Simulation summary

Calculations on ZnFe6Si (space group #123) with SOGGA11 yield a theoretical band gap of 0.00 eV. Calculations on SrAlGa4 (space group P6/mmm) with HSE06 yield a formation enthalpy of -0.27 eV atom⁻¹. Calculations on Ga3In4Sb7 (space group #160) with PBEsol (remark: without LO-TO splitting) yield a maximum zone-center phonon frequency (no LO-TO splitting) of 207 cm^-1. Calculations on Y2ScInN4 (space group Pmmm) with r²SCAN yield a hole effective mass (harmonic mean over directions) of 0.437 m_e. With LDA, we obtain for iron palladium (FePd) (space group #141) (ε_biax = -0.5% in the (001) plane) a density of states within about 0.2 eV of the Fermi energy of 1.026 states/eV per atom, a Fermi-surface average of v_F of 2.882 10⁵ m/s, a spin polarisation in the vicinity of the Fermi level of -71.81 %, a largest single-site spin moment (m_max) of 2.725 μ_B, an E(ε) − E(0) of 0.491 meV atom⁻¹ and a mean in-plane normal stress in the tension-positive convention of -1.304 GPa. Measurements on unstrained FePd (CuAu (L1_0) type, ordered, P4/mmm) find an ordered moment of 2.9 μB (for Fe, extrapolated to 0 K, neutron diffraction and magnetization). With PBEsol, we obtain for W2BiCuO8 (space group #1) a first-shell Cu bond distance (max.) of 1.826 Å. Calculations on zinc oxide (ZnO) (space group #176) with r²SCAN yield a formation enthalpy of -1.53 eV atom⁻¹. Measurements on ZnO (hexagonal, P63mc) find a formation enthalpy of -348 kJ/mol (293 K). Calculations on hafnium molybdate (HfMo2O8) (space group #164) (ε_biax = -1.2% in the (0001) plane) with rVV10 (remark: without LO-TO splitting) yield a maximum zone-center phonon frequency (no LO-TO splitting) of 990 cm^-1. With PET-OMat-S (machine-learned potential), we obtain for CuPdW (space group #63) a lowest q = 0 optical phonon frequency ν_opt (minus sign if imaginary) of 67.79 cm^-1. With SCAN, we obtain for AlLi2Ca3 (space group #123) a theoretical band gap of 0.00 eV. Calculations on Al8CoFeHf2 (space group #139) with WC yield a theoretical band gap of 0.00 eV. With PBEsol, we obtain for MnV2 (space group #139) (ε_biax = -1% in the (110) plane) a lowest q = 0 optical phonon frequency ν_opt (minus sign if imaginary) of 227.3 cm^-1.